[DFT-HSE06] Mn7F16 [#148] (remark: with a line 82% as strong at 362 cm⁻¹): position of the strongest IR peak (HSE06) = 598 cm^-1
[r²SCAN, of the electrons alone, at long wavelengths] SrSnGeO5 [#2]: linear birefringence = 0.053, real part of the refractive index = 1.863
[Boltzmann equation in r²SCAN+rVV10] Ag2HgSnTe4 [#121]: coherence fraction κ_C/(κ_P + κ_C) at 300 K from r2SCAN BTE calculations = 12.01 %, average phonon linewidth-to-frequency ratio at 300 K from the Boltzmann transport equation with r2SCAN = 6.28 %
[DFT-r2SCAN] Ni5Zn2Si [#139]: bulk elastic modulus = 195 GPa
[DFT-r2SCAN] NaNi4H8 [#119], (110) surface, non-spin-polarized: E_vac − E_F = 4.58 eV
[DFT-HSE06] NaBC4N4 (sodium tetracyanoborate) [#227]: calculated band gap = 8.21 eV
[DFT-r2SCAN] HfSi2O6 [#15]: bulk elastic modulus = 106 GPa
[Boltzmann equation in r²SCAN] CaZr(BO3)2 (calcium zirconium borate) [#148]: coherence fraction κ_C/(κ_P + κ_C) at 300 K from r2SCAN BTE calculations = 4.29 %, ratio of largest to smallest principal lattice thermal conductivity at 300 K from the phonon Boltzmann equation at the r²SCAN level = 1.56, r2SCAN phonon thermal conductivity κ_ph in the direction of poorest heat conduction at 300 K = 5.11 W/m-K, average phonon linewidth-to-frequency ratio at 300 K from the Boltzmann transport equation with r2SCAN = 1.67 %, average lattice thermal conductivity at 300 K from the Boltzmann transport equation with r2SCAN = 7.00 W/m-K
[strained cells' levels (r²SCAN, without spin-orbit coupling)] rock-salt barium polonide: deformation potential Ξ of the conduction band = 3.1 eV
[DFT-HSE06] BeRh2O4 [#62]: calculated band gap = 2.80 eV
[r²SCAN+U] ZrV3O9 [#9] (remark: the magnetic order is undecided): magnetization M = 0.08 μB per atom
[DFT-r2SCAN] E-type gadolinium pyrosilicate [#62]: bulk elastic modulus = 117 GPa